First-principles data

## Be₂Br₁₁Tl₃ in P321
r²SCAN+rVV10 results
magnetic moment: 0.00 μB per atom

## AlNi₄Ti₃ in P4/mmm
DFT (PBE) results
mean atomic volume: 13.3 Å³/atom

## AgBiTe₂ in R3̄m
r²SCAN+D4 results
theoretical density: 8.14 g cm⁻³
decomposition energy ΔE_d (compound minus competing phases): 15 meV per atom
experiment: AgBiTe2 (phase not stated): density 8.14 g/cm³ (X-ray density)

## CaP₂RhRu in P4/nmm
DFT (r2SCAN) results
remark: the magnetic order is undecided
magnetic moment: 0.08 μB per atom

## RbAu2Br6Cl in P-1
r²SCAN+rVV10 results
mean atomic volume: 30.8 Å³/atom

## AgFe₃Se₅ in Cm
hybrid DFT (HSE06) results
theoretical E_g (direct): 1.35 eV

## KNi₂Te₂ in I4/mmm
DFT (r2SCAN) results
mean atomic volume: 24.0 Å³/atom

## BiHSr₂ in P4/mmm
DFT (r2SCAN) results
mean atomic volume: 31.5 Å³/atom

## RbAu3Se2 in P63/mmc
HSEsol results
theoretical E_g (direct): 1.65 eV
theoretical density: 6.65 g cm⁻³
decomposition energy ΔE_d (compound minus competing phases): 48 meV per atom

## GeRhSe in P2₁/c
DFT (r2SCAN) results
mean atomic volume: 17.9 Å³/atom

## RuTa in P4/mmm
DFT (PBE) results
modulus of elasticity in shear: 73 GPa
Young's modulus of elasticity: 200 GPa
experiment: Young's modulus 250 GPa (L1_0)

## AgAl5S8 in F-43m
DFT (r2SCAN) results
theoretical E_gap: 1.92 eV